compound & space group & case & functional & remark & result \\
\hline
Pb5SeTe4 & C2/m, monoclinic & - & DFT-PBEsol & without LO-TO splitting & highest zone-center phonon frequency 115 cm⁻¹ \\
FrAgCu2TeSe & Cm, monoclinic & m/n superlattice, m = 1, n = 1 & r2SCAN+D3(BJ)-ATM & - & mean electronic relative permittivity 5.212; long-wavelength refractive index (mean over directions) 2.283 \\
Nb2CrZn & P4/mmm, tetragonal & in the unit cell of Nb2MoZn & DFT-PBEsol & - & density of states within about 0.2 eV of the Fermi level 0.629 states/eV per atom; mean Fermi velocity 2.881 10⁵ m/s \\
Ca4Cd & I4/m, tetragonal & - & DFT-r2SCAN & - & lowest optical phonon at the zone centre (negative if imaginary) 82.99 cm⁻¹ \\